ordered PbZr0.5Ti0.5O3 in Pmm2, No. 25
functional: MACE-MPA-0+D3(BJ) (machine-learned potential)
lowest optical phonon at the zone centre (negative if imaginary): 18.18 cm⁻¹

ordered SnS0.5Te0.5, 2D form, in-plane strain: +4%, biaxial
functional: PBE
lowest optical phonon at the zone centre (negative if imaginary): -110.0 cm⁻¹

MnFe3 in Pm-3m, No. 221, +1% isotropic strain within the (001) plane
functional: PBEsol
remark: doubtful
lowest optical phonon at the zone centre (negative if imaginary): 147.3 cm⁻¹

ScGaO3 in R32, No. 155, +2.4% isotropic strain within the (0001) plane
functional: SevenNet-l3i5 (machine-learned potential)
lowest optical phonon at the zone centre (negative if imaginary): 146.6 cm⁻¹